Computed values

[DFT (PBEsol)] BiK2S2SbTe2 (Pm), 3:3 superlattice: volume per atom = 30.4 Å³ per atom
[DFT-LDA] beta-divanadium nitride: volume per atom = 9.9 Å³ per atom